Computed values

Compound  Symmetry  Case  Theory  Remark  Formation energy [eV]
Ta3NbS7Se  P3m1  neutral S vacancy (site 6 of 7), 36-atom cell, from the pure elements  LDA  doubtful: it includes the strain energy of another functional's geometry  3.07
rhombohedral MnSe  R-3m  neutral interstitial Se, 28-atom cell, Se-rich  PBEsol  doubtful  1.35
orthorhombic VTa2NbC4  Pmm2  neutral vanadium-site vacancy, 32-atom cell, from the pure elements  MACE-MPA-0 (machine-learned potential)  -  3.97
tetragonal Y2PtZn  P4/mmm  neutral Zn-site vacancy, 32-atom cell, from the pure elements  PBE  -  1.22